Computed values

- MgCdZn8Te10 in P1, neutral Zn-on-Te antisite (site 8 of 10), 40-atom cell, from the pure elements: r2SCAN+D3(BJ)-ATM (remark: doubtful) energy of formation 3.72 eV
- (0 0 1)-oriented Nb2Ru surface in I4/mmm, tetragonal, 14.4 Å thin film: r²SCAN ⟨d_NN⟩ 2.718 Å, slab thickness between the outermost nuclei 12.62 Å, closest atom–atom distance 2.672 Å
- HfTiBi in Pnma, orthorhombic, neutral point defect V_Bi, 24 atoms per supercell: r²SCAN mean density of states in a window of roughly ±0.4 eV centred on E_F 0.835 states/eV per atom
- Nb2S in C2/m, monoclinic, point defect Se_S (site 1 of 2), substituted fraction x = 1/12: r²SCAN mean density of states in a window of roughly ±0.4 eV centred on E_F 0.541 states/eV per atom
- YRh2As2 in P4/nmm, (100) surface, 8.3 Å film: r²SCAN E_vac − E_F 4.18 eV
- (1 0 0)-oriented Ba2ScO4 surface in I4/mmm, tetragonal, 10.3 Å thin film: HSE (remark: doubtful: it includes the strain energy of another functional's geometry) surface formation energy 0.73 J/m2
- γ′-Ni3Al: HSE (remark: doubtful) volume 11.1 Å³ per atom
- KLaGeS4 in P21, monoclinic, neutral point defect V_Ge, 28-atom simulation cell, with respect to the elemental phases: GGA-PBEsol energy of formation 3.40 eV
- NbVMo6 in P4/mmm: HSE12s mean density of states in a window of roughly ±0.4 eV centred on E_F 0.424 states/eV per atom
- (1 1 0)-oriented Mn2Al surface in I4/mmm, tetragonal, 9.7 Å thin film: PET-OMat-S (machine-learned potential) surface formation energy 2.31 J/m2
- TiSi2C3 in P3m1, (11-20) surface, 6.3 Å film: r²SCAN valence band maximum below the vacuum level 4.70 eV
- (11-20)-oriented IrRhCoCu surface in P3m1, trigonal, 4.0 Å thin film: PET-OMat-S (machine-learned potential) surface formation energy 2.32 J/m2
- Sc3Hf in Pmmn, orthorhombic: MACE-MPA-0 (machine-learned potential) Hill-averaged shear modulus G_H 45.46 GPa, aggregate Young's modulus Y (VRH) 109.2 GPa, frequency of the highest optical mode at Γ in the computed cell 210.2 cm⁻¹, VRH Poisson's ratio 0.201, polycrystalline longitudinal elastic wave velocity v_l 4.652 km s⁻¹, S-wave velocity of the polycrystalline material 2.847 km s⁻¹
- MoVS3Te in P-6m2, hexagonal, point defect Re_Mo (next to 6 S), substituted fraction x = 1/6: r2SCAN+D3(BJ) ΔE_sub 1.51 eV
- Nb6IrAu in Pm-3, cubic: GGA-PBEsol bulk modulus B_0 221 GPa
- VSnS3Te in P3m1, neutral S-on-Te antisite, 24-atom cell, from the pure elements: r2SCAN+D3(BJ) energy of formation -0.69 eV